At the r2SCAN meta-GGA level, SnP3 (R-3m) shows a density of electronic states g(E) within roughly 0.2 eV on either side of the Fermi level of 0.215 states/eV per atom.